formula; system; theory; remark; C_Q (e²qQ/h) of ¹⁷O [MHz]; electric field gradient asymmetry parameter
amorphous InGaZnO4 of low density (4.75 g/cm³); "O atom (bonded to 2 In and 1 Ga; 4.00 Å from the defect) at an O vacancy (charge 0; the missing O was bonded to 1 In and 2 Ga; nearest metals Ga at 1.5 Å, In at 1.9 Å, Ga at 2.7 Å, Zn at 3.2 Å and Zn at 3.3 Å)"; r²SCAN; "such values missed their lab check; a learned potential made the glass"; 4.22; 0.45